Computed values

MgO (Fm-3m), Pd on Mg's site, net spin 1 μB at charge +1 and 2 μB at charge 0 by HISS (remark: such values missed their lab check) -> vertical emission energy if radiative (electron capture at charge +1) 3.49 eV, vertical photoionization energy (electron release from charge 0) 6.74 eV, vertical emission energy if radiative (hole capture at charge 0) 1.07 eV, vertical photoionization energy (hole release from charge +1) 4.32 eV
hexagonal BN, N_B–C_B, at the measured lattice, charge -1, atom: C with 3 N at 1.28 to 1.42 Å, part of the defect by r²SCAN ΔSCF (remark: such values missed their lab check) -> core-level C 1s binding-energy shift (relative to C on N's site at charge -1) 5.95 eV, initial-state part of the C 1s shift (relative to C on N's site at charge -1) 6.46 eV, final-state (screening) part of the C 1s shift (relative to C on N's site at charge -1) -0.51 eV
(101) surface of α-cristobalite SiO2 with 4.9 Q³ silanols/nm², band of the O-H stretch of weakly hydrogen-bonded OH bonded to Si (the higher in wavenumber of 2 such; one mode per cell) at the reacting site before the step O-HfI3* + NH3 → O-HfI2(NH2)* + HI (earlier: HfI4 binds at O-H and loses I as HI), 1.6 nm² cell by r²SCAN+rVV10 (remark: such values missed their lab check in r2SCAN+rVV10) -> harmonic wavenumber 3782 cm-1, harmonic wavenumber with D in place of H 2755 cm-1
adsorbate-free Pt(111), surface Pt atom (bonded to 9 Pt, and to Cl of the adsorbate; level with the adsorbate-free surface's top heavy atom; one of 5 alike) beside the adsorbed product of the step MoOCl4 → MoOCl3* + Cl*, coverage 0.94 per nm² by r²SCAN on r²SCAN+rVV10 geometries (remark: the program warned about the relaxation's electronic state; the product may have lower forms) -> Bader charge of Pt (ground state) 0.06 e, Bader charge of Pt (with the core hole, counting its charge) 0.10 e, range of the initial-state Pt 4f7/2 shifts over the like atoms (highest less lowest) 0.33 eV
Al2Pt (Fm-3m), vacancy-assisted beryllium migration, on Al's site, paired with a vacancy of Al by r²SCAN (remark: not checked against measurements; activation energies built on it missed their lab check) -> migration barrier (in all three dimensions) 0.94 eV, top of the highest hop in which the guest moves (above the lowest guest-vacancy pair) 0.84 eV
the Σ11 (332)[1-10] symmetric tilt grain boundary in rock-salt HfN by PBEsol (remark: not checked against measurements; the cut leaves faces that lie above the crystal's plain ones; may depend on the cell's size) -> work of separation 3.98 J/m²
alpha-Al2O3 (R-3c), O_i–Y_Al, in its lowest form at each charge by DD-r²SCAN (remark: not checked against measurements) -> transition level above valence band (+2/+1) 1.25 eV, pressure coefficient of the transition level's height above the valence band (+2/+1) -17 meV/GPa, pressure coefficient of the transition level's depth below the conduction band (+2/+1) 68 meV/GPa
a 3-atom Rh cluster on hydroxylated monoclinic HfO2(-111), with 2.3 terminal OH and 2.3 bridging OH per nm², lowest heaped or upright form by r²SCAN+rVV10 -> shortest Rh-Rh distance within the cluster 2.30 Å, shortest distance to a surface O atom 2.16 Å, net Bader charge on the cluster 0.13 e, net Hirshfeld spin moment on the cluster 2.9 μB, adhesion energy against the free cluster frozen in this shape (positive if bound) 3.77 eV
bixbyite In2O3, Rh_In center, charge +2, spin 1, on the In site with 6 O at a mean 2.18 Å, about Ci symmetry, nucleus: In with 6 O at 2.10 to 2.39 Å, 3.37 Å from the atom with the most spin, mean of 2 alike by DD-PBE0 on HSE06 geometries -> quadrupole coupling eQVzz/h of ¹¹⁵In -166 MHz, net spin on the atom (in its Voronoi cell) 0.005 electrons
Ge(100)-(2×1):Cl (one Cl on each dimer atom) with 3.1 Cl per nm² replaced by F, reaction Cl(surface) + HF(g) → F(surface) + HCl(g), 1.28 nm² cell by rev-vdW-DF2//r²SCAN+rVV10 (remark: r2SCAN+rVV10 missed its lab check on metals) -> mean reaction energy (from zero up to this coverage) 0.37 eV, mean reaction energy (from 1.6 per nm² up to this coverage) 0.36 eV
bare monoclinic ZrO2(-111), Cl atom (in Cl3Ge; bonded to Ge, and to Zr of the surface; one of 2 alike) of reacted GeCl4 (split into Cl3Ge (on O and Zr) and Cl (on Zr)), coverage 0.75 per nm² by r²SCAN+rVV10 (remark: other products may be lower) -> bond length Cl-Ge 2.18 Å, bond length Cl-Zr (to the surface) 3.00 Å, height above the adsorbate-free surface's top heavy atom 2.0 Å
GaN (P6_3mc), N-site Se at an a-type TED, Burgers vector 1/3⟨11-20⟩, line along [0001], glide plane (1-100), core structure: 5/7 ring, one defect per 10.4 Å of line by r²SCAN (remark: this method missed its lab check in Si) -> binding energy to the dislocation (positive if they attract, charge +1) 2.25 eV
SiH3Cl on Si-terminated IrSi(011) (cell axes b < a < c) pre-covered with 7.6 Si/nm², 1.57 nm² cell by RPBE//rev-vdW-DF2 (remark: the same calculation in rev-vdW-DF2 missed its lab check on clean surfaces) -> adsorption energy (negative if bound) 0.22 eV
amorphous In-Ga-Zn-O (In:Ga:Zn = 1:1:2), O atom (bonded to 3 Zn; 3.38 Å from the defect) at an O vacancy with one H 2.4 Å away (charge -1; as H on metal; the missing O was bonded to 1 In, 1 Ga and 2 Zn; the metals nearest to the vacant site are Zn at 1.5 Å, Zn at 1.6 Å, In at 2.0 Å, Ga at 3.0 Å and Ga at 3.6 Å) by r²SCAN (remark: not checked against measurements; a learned potential made the glass; it may ionize in a larger cell; metals trap two of the electrons, and in HSE06 such forms are almost never as stable as charge +1; includes a lasting rearrangement of the glass; without the cell's charged background, about 0.2 eV higher per unit of positive charge; with the core hole its sign may differ) -> initial-state O 1s binding-energy shift (relative to its element's mean in the defect-free film) -0.63 eV, initial-state O 1s binding-energy shift (relative to the same atom without the defect) 0.03 eV
RuAl(110), terrace coverage 1.0 Br/nm², etch step *Ru + *Br → RuBr(g) (the Ru is an adatom, and takes Br from the terrace), 1.00 nm² cell by r²SCAN+rVV10 (remark: not checked against measurements; its electronic state is in doubt; r2SCAN+rVV10's magnetism here may be an artefact) -> reaction energy (to the adsorbed products, before desorption) -0.04 eV
fluorinated (111) face of bixbyite-structured Y2O3 carrying 3.1 bridging fluorine atoms per square nanometer, O atom (in ClMoO2; bonded to Mo) of reacted MoO2Cl2 (split into ClMoO2 (on O and Y) and Cl (on Y)), coverage 0.52 per nm² by r²SCAN+rVV10 (remark: other products may be lower) -> bond length O-Mo 1.68 Å, height above the adsorbate-free surface's top heavy atom 2.1 Å
[In(C10H13N2O8)(H2O)] in aqueous solution, capped trigonal prismatic, singlet, ligand bound by 2 amine N and 4 carboxyl O, protonated at carboxyl O; ligand, in any protonation state: ethylenediaminetetraacetate by B3LYP-D4/C-PCM with no outer waters -> highest harmonic wavenumber 3810 cm-1
CH3NCH2/Al-terminated Al3Ta(110) with an O precoverage of 8.6 nm⁻², 1.4 nm² cell by optB88-vdW//rev-vdW-DF2 (remark: the same calculation in rev-vdW-DF2 missed its lab check on clean surfaces; the surface itself rearranges; the layer has a lower arrangement that the search missed; the search may have missed a lower arrangement of the layer) -> adsorption energy (negative if bound) -2.24 eV
reaction N2H4* → 2 NH2* on Ru(0001) precovered with 3.1 Me-amd per nm², 1.59 nm² cell, Me-amd: N,N'-dimethylacetamidinate by harmonic transition-state theory on r²SCAN+rVV10//rev-vdW-DF2 (remark: the same calculation in rev-vdW-DF2 missed its lab check on clean surfaces' barriers) -> log10 of the forward rate constant in s⁻¹ (200 °C) 7.8, log10 of the forward rate constant in s⁻¹ (300 °C) 8.7, log10 of the forward rate constant in s⁻¹ (400 °C) 9.3, log10 of the backward rate constant in s⁻¹ (300 °C, per site at unit coverages) -11.2
AlNi (Pm-3m), random substitution of aluminum by boron, 11.8 per 100 lattice sites, or 24% of the Al sites by PBEsol (remark: the lattice partly rebuilt itself on relaxing; not fully relaxed) -> density of states at the Fermi level 0.36 states/(eV atom)
ferroelectric Pca2_1 Hf0.5Zr0.5O2(001) film sandwiched between W(110) electrodes under short-circuit conditions, 8 cation planes thick, ordered alloy, bcc W strained to fit the film, abrupt single-domain model, polarization counted from cubic fluorite, with Mo in place of all the outermost cations and 1 O added for each outermost cation at its top interface, polarized away from the top interface, planes counted from the interface that the polarization points away from by r²SCAN+rVV10 (remark: not checked against measurements) -> out-of-plane polar cation-anion offset in cation plane 1 0.11 Å, out-of-plane polar cation-anion offset in cation plane 2 0.27 Å, out-of-plane polar cation-anion offset in cation plane 3 0.27 Å, out-of-plane polar cation-anion offset in cation plane 4 0.28 Å, out-of-plane polar cation-anion offset in cation plane 5 0.29 Å, out-of-plane polar cation-anion offset in cation plane 6 0.29 Å
argutite (GeO2), Fe_Ge center, in its lowest form at each charge by r²SCAN (remark: the supercell may bias an open shell's anisotropy; not checked against measurements) -> lowest principal value of the elastic dipole (positive if it expands the crystal) (charge +1, Fermi level at the valence band top) -3.3 eV, middle principal value of the elastic dipole (positive if it expands the crystal) (charge +1, Fermi level at the valence band top) -2.0 eV, highest principal value of the elastic dipole (positive if it expands the crystal) (charge +1, Fermi level at the valence band top) 2.3 eV
Mo (Im-3m), Mn_Mo + N_i defect complex, 108-site supercell by r²SCAN (remark: not checked against measurements; the functionals find different magnetic states; this functional magnetizes the host in some of these cells, perhaps spuriously; the interaction reaches far, so further shells and periodic images may matter; only an order of magnitude, with no vibrational entropy) -> log10 of the equilibrium pairing constant (the pairs' concentration over the product of the lone atoms', all per host atom, in dilute solution at 100 °C) 10.8, log10 of the equilibrium pairing constant (the pairs' concentration over the product of the lone atoms', all per host atom, in dilute solution at 400 °C) 6.1
amorphous In-Ga-Zn-O (In:Ga:Zn = 2:1:3), O atom (bonded to 2 In and 2 Zn; 2.60 Å from the defect) at interstitial H (charge -1; as a hydroxyl; nearest metals In at 2.3 Å, In at 2.5 Å, Zn at 2.5 Å, Zn at 2.6 Å and Zn at 2.7 Å) by HSE06 on r²SCAN geometries (remark: such values missed their lab check; a learned potential made the glass; metals trap two of the electrons, and in HSE06 such forms are almost never as stable as charge +1) -> quadrupole coupling C_Q of ¹⁷O -1.82 MHz
3C-SiC (F-43m), C_Si–B_Si, in its lowest form at each charge by r²SCAN (remark: not checked against measurements) -> relaxation volume (charge +1, Fermi level at the valence band top) -12.6 Å³, relaxation volume (charge +1, Fermi level at the conduction band bottom) -13.1 Å³, slope of the formation energy with tensile biaxial strain in the (001) plane (charge +1, Fermi level at the valence band top, minimum over orientations) 241 meV/%, slope of the formation energy with tensile biaxial strain in the (001) plane (charge +1, Fermi level at the valence band top, maximum over orientations) 242 meV/%, slope of the formation energy with tensile strain under uniaxial stress along [110] (charge +1, Fermi level at the valence band top, minimum over orientations) 87 meV/%, slope of the formation energy with tensile strain under uniaxial stress along [110] (charge +1, Fermi level at the valence band top, maximum over orientations) 170 meV/%
amorphous In-Ga-Zn-O (In:Ga:Zn = 1:3:6), In atom (bonded to 5 O; 3.42 Å from the defect) at interstitial H (charge -1; as H on metal; nearest metals Zn at 1.7 Å, Zn at 1.7 Å, Zn at 3.1 Å, Zn at 3.1 Å and Zn at 3.3 Å) by HSE06 on r²SCAN geometries (remark: such values missed their lab check, which had only other elements; a learned potential made the glass; usually not the lowest form at this charge; the sign means little, as η is near 1) -> quadrupole coupling C_Q of ¹¹⁵In -194 MHz
the aqueous conversion of [Fe(C6H4O2)(OH)(H2O)2]⁻ (distorted trigonal bipyramidal, quintet, ligand bound by 2 phenolic O) to [Fe(C6H4O2)(OH)]⁻ (trigonal planar, quintet, ligand bound by 2 phenolic O), balanced by liquid water; ligand, in any protonation state: catecholate by PBE0-D3(BJ)/SMD//B3LYP-D4 with no outer waters (remark: not checked against measurements) -> standard Gibbs energy change at 25 °C -0.2 kJ/mol
Si2N2O in non-crystalline form, reaction Si-O + CH3OH → Si-OCH3 + H-O of one molecule with one Si-O bond, at one 1.64 Å bond picked as typical, with the attacked Si bonded to 1 O and 3 N, and the leaving O to 2 Si at an angle of 128° to the bond by PBE0-D3(BJ) on r²SCAN+rVV10 geometries (remark: barely checked against measurements; a learned potential made the glass; other bonds change too; probably about 0.2 eV too low, to judge by coupled cluster on molecules; includes the molecule's move from another atom, where it may react more easily; the attacked bond doesn't fully break) -> activation barrier (from the molecule's lowest state beside the bond) 2.94 eV
TiSi2 (Fddd), Cd on Si's site, rich limits set by the pure elements or spontaneous vacancies, ignoring other compounds by optB86b-vdW on r²SCAN geometries (remark: not checked against measurements) -> solution energy (Ti-rich, Cd from bulk Cd) 1.37 eV, solution energy (Si-rich, Cd from bulk Cd) 2.20 eV
amorphous In-Ga-Zn-O (In:Ga:Zn = 5:1:3), O atom (bonded to 1 In, 1 Ga and 2 Zn at 1.93 to 2.27 Å), defect-free, quenched sample 5 by r²SCAN with semicore states (remark: such values missed their lab check; a learned potential made the glass) -> quadrupole coupling C_Q of ¹⁷O 2.19 MHz
bare GaSb(110), etch step (*Sb)2(*SbH)GaBr → the surface without it + GaBr(g) (GaBr leaving; once the site has reacted with 1 HBr), 1.58 nm² cell by r²SCAN+rVV10 (remark: it's only for a move to another site; the saddle may be that of another motion) -> Bader charge of the reacting Ga atom at the transition state 0.52 e
TaAs (I4_1md), freestanding [100]-oriented nanowire, 1.86 nm in diameter,, 54 atoms per repeat, as Ta27As27 by RPBE on rescaled r²SCAN geometries (remark: this method missed its lab check on elements' work functions; partly reconstructed from the ideal cut) -> work function 4.05 eV